At the r2SCAN on HSE06 geometries level, a vacancy–manganese defect pair (VN–MnGa) in gallium nitride (charge -1, spin 2, about C1 symmetry, nucleus: Ga with 4 N at 1.92 to 1.96 Å, 5.36 Å from the atom with the most spin) (remark: may be spin-contaminated) shows a ⁶⁹Ga quadrupole coupling constant of -5.78 MHz and a net unpaired spin inside the atomic Voronoi polyhedron of -0.006 electrons.
At the PBEsol on HSE06 geometries level, tungsten on the gallium site (WGa) in β-gallium(III) oxide (charge 0, spin 3/2, on the Ga site with 6 O at a mean 2.00 Å, about Cs symmetry, nucleus: Ga with 4 O at 1.82 to 1.86 Å, 3.4 Å from the atom with the most spin, mean of 2 alike) shows a ⁶⁹Ga quadrupole coupling constant of 18.4 MHz and a net unpaired spin inside the atomic Voronoi polyhedron of 0.011 electrons.
According to PBEsol on HSE06 geometries, a titanium–gallium defect pair (TiHf–GaHf) in ordered Hf$_{0.5}$Zr$_{0.5}$O$_{2}$ in Pc (polar orthorhombic phase, Hf and Zr in alternate (001) planes, charge 0, spin 1/2, about C1 symmetry, nucleus: Ga with 4 O at 1.90 to 1.97 Å, part of the defect, 2.81 Å from the atom with the most spin) (remark: a lower, rearranged state exists) has a ⁶⁹Ga quadrupole coupling constant of 22.0 MHz and a net unpaired spin inside the atomic Voronoi polyhedron of 0.000 electrons.